Simulation summary

1. SrTiO3 perovskite with 1 Ti on Sr sites and 1 strontium vacancy per 4 f.u., lowest arrangement found, stress-free, space group P1, pseudocubic axes a ≤ b ≤ c: DFT (PBEsol) (remark: the same calculation in r2SCAN+rVV10 missed its lab check; omits the quantum motion that keeps real SrTiO3 non-polar) soft-mode frequency along a 309 cm-1, soft-mode frequency along b 292 cm-1, soft-mode frequency along c 343 cm-1, soft-mode share of the ionic permittivity along a 0.16, soft-mode share of the ionic permittivity along b 0.23, soft-mode share of the ionic permittivity along c 0.10
2. low quartz (silica), Li interstitial paired with substitutional C on the Si site, charge 0, C1 symmetry, local vibrational mode: the 3rd highest of 3, in a phonon gap: HSE06 at r²SCAN's lattice (remark: its lab check passed, but had no case like this; may lie within the host's longitudinal optical band) harmonic wavenumber 898 cm-1
3. monoanion [InF4(H2O)2]⁻ in water solution, octahedral, singlet: B3LYP-D4/C-PCM with no outer waters O-H bond length of the most positive H 0.972 Å, zero-point energy 142.2 kJ/mol, coordination number of In 6
4. beta-gallium oxide, missing Ga atom, on the Ga site with 4 O neighbours at a mean 1.84 Å, net spin 2 μB at charge +1 and 1 μB at charge 0: HISS + one-dimensional multiphonon theory with HSE06 coupling (remark: the same atoms are lower as another defect; one charge is never the lowest (negative U); from an extrapolated curve; other routes probably dominate; such values missed their lab check badly, and real capture can be far faster) direct multiphonon capture cross-section at 300 K (electron capture at charge +1) 4.8e-20 cm²
5. one excess Ni atom in hydrogenated a-SiCN at 39 at.% H, charge 0, mean over cells: DD-PBE0 on r²SCAN geometries (remark: not checked against measurements; the glass is a bond-switching model; a saddle is unconfirmed) barrier to migrate 10 Å from its lowest site 1.77 eV
6. 4H-silicon carbide, substitutional N on the C site paired with a C antisite on the Si site, 4H polytype, charge +1, on the Si site with 4 C at 1.88 to 1.89 Å and the C site with 4 Si at 1.88 to 1.90 Å, atom: Si with 1 N at 1.78 Å and 3 C at 1.87 to 1.89 Å, 1.8 Å from the defect: PBEsol ΔSCF on r²SCAN geometries (remark: such values missed their lab check; the frozen core may make Si's shifts 10 to 20% too large) core-level Si 2p binding-energy shift (relative to the same site in the perfect crystal) 0.61 eV, core-level Si 2p binding-energy shift (relative to the mean over Si's sites in the perfect crystal) 0.59 eV
7. IGZO [P2/m], substitutional Fe on the Ga site, Ga and Zn ordered in rows, charge 0, spin 5/2, about Cs symmetry, nucleus: O with 1 Fe at 1.97 Å and 3 In at 2.20 to 2.23 Å, 1.97 Å from the atom with the most spin: PBEsol on HSE06 geometries isotropic ¹⁷O hyperfine coupling a -12.3 MHz, axial ¹⁷O hyperfine coupling b (A∥ = a + 2b) -1.94 MHz, quadrupole coupling eQVzz/h of ¹⁷O -0.45 MHz, net spin on the atom (in its Voronoi cell) 0.151 electrons
8. monoclinic (P21/c) Hf0.5Zr0.5O2 with Al on 6.25% of the cation sites and compensating vacancies on 1.56% of the O sites, stress-free, one quasi-random Hf15Zr15Al2O63 cell: r²SCAN+rVV10 effective coordination number of O 3.3, mean bond length of O 2.112 Å
9. H-passivated Si(001)-(2×1), reaction SiH3(g) + H* → SiH4(g) (abstraction by a radical) at a surface Si atom, 2.36 nm² cell: ωB97M-V//r²SCAN+rVV10 with a CCSD(T) cluster correction (remark: not checked against measurements) adsorption energy before reaction (negative if bound) -0.26 eV, reaction energy (from the separated reactants to the separated products) -0.47 eV, reaction energy (from the separated reactants to the adsorbed products, before desorption) -0.74 eV, desorption energy of the gaseous product 0.28 eV
10. adsorbate-free (100) surface of Si0.5Ge0.5 with p(2×2)-ordered tilted dimers, surface Si atom (bonded to Si and 2 Ge, and to Cl of the adsorbate; 0.5 Å below the adsorbate-free surface's top heavy atom) beside reacted SiMe3Cl (split into C3H9Si (on Ge) and Cl (on Si)), coverage 0.82 per nm²: r²SCAN on r²SCAN+rVV10 geometries (remark: one random arrangement of the alloy; other products may be lower) Bader charge of Si (ground state) 0.73 e, Bader charge of Si (with the core hole, counting its charge) -0.12 e
11. hydroxylated (-111) surface of monoclinic HfO2 with 2.3 terminal and 2.3 bridging OH groups per nm², surface O atom (bonded to 2 H and Hf; donating an H bond to F; 0.2 Å above the adsorbate-free surface's top heavy atom) beside intact adsorbed hexafluorobutadiene, coverage 0.76 per nm²: r²SCAN+rVV10 (remark: a bond of the surface opens) bond length O-H 0.97 Å, bond length O-Hf 2.28 Å, hydrogen-bond length from H to its acceptor (donated to F) 1.89 Å
12. the gas-phase dissociative ionization e⁻ + Hf(O)H2 → Hf(O)H + H⁺ + 2 e⁻: PBE0-D3(BJ)//ωB97X-D3(BJ) (remark: not checked against measurements) thermochemical threshold energy at 0 K 16.50 eV
13. clean Cu(111), reaction Ru(tmm)(CO)3 → Ru(tmm)(CO)2* + CO* (Ru(tmm)(CO)3 = tricarbonyl(trimethylenemethane)ruthenium) at a full inhibitor layer of 2,2,6,6-tetramethyl-3,5-heptanedione (enol) (bound by Hthd → C11H19O2* + ½ H2; 1.3 per nm²), 1.48 nm² cell: r²SCAN+rVV10 (remark: not checked against measurements; the inhibitors move aside, over an unknown barrier) reaction energy (from the separated reactants to the adsorbed products) -0.84 eV
14. H-passivated Ge(001)-(2×1), reaction BCl3(g) + H* → BCl2* + HCl(g) (exchange with a surface group; the two bonds swap partners) at a surface Ge atom, 2.56 nm² cell: transition-state theory on HSE06-D3(BJ)//r²SCAN+rVV10 (remark: not checked against measurements) log10 of the rate of crossing the barrier in s⁻¹ (from the gas at 1 Torr, per free site, 300 °C) -6.6, log10 of the rate of crossing the barrier in s⁻¹ (from the gas at 1 Torr, per free site, 400 °C) -5.2, log10 of the rate of crossing the barrier in s⁻¹ (from the gas at 1 Torr, per free site, 500 °C) -4.2, log10 of the rate constant of crossing the barrier in s⁻¹ (from the adsorbed state, 300 °C) 1.3, log10 of the rate constant of crossing the barrier in s⁻¹ (from the adsorbed state, 400 °C) 3.1, log10 of the rate constant of crossing the barrier in s⁻¹ (from the adsorbed state, 500 °C) 4.4
15. the gas-phase dissociative ionization e⁻ + HfCl(OMe) → HfCl + OCH3⁺ (rearranged) + 2 e⁻: B2GP-PLYP-D3(BJ)//ωB97X-D3(BJ) (remark: not checked against measurements; the spin-orbit correction may lower a closed shell slightly too much; spin-contaminated) thermochemical threshold energy at 0 K 12.68 eV
16. CoCl2(10-14) surface, reaction CoBr* + Cl* + HBr(g) → CoBr2* + HCl(g) at a top Co atom (originally bonded to 5 Cl), 1.49 nm² cell: ωB97M-V//r²SCAN+rVV10 (remark: not checked against measurements) reaction energy of the ligand's uptake -0.12 eV